First-principles data

Q: What does r²SCAN give for S on O's site next to a vacancy of O in HfO2 (Pca21) (in the lowest form on its migration path) (remark: a rival form or path lies close; not checked against measurements)?
A: The lowest eigenvalue of the elastic dipole tensor in charge state 0 (positive for lattice expansion) is -1.3 eV, the intermediate eigenvalue of the elastic dipole tensor in charge state 0 (positive for lattice expansion) is 8.8 eV and the P$_1$ in the 0 charge state (elastic dipole principal values ordered P$_1$ ≥ P$_2$ ≥ P$_3$, positive for dilatation of the crystal) is 21.6 eV.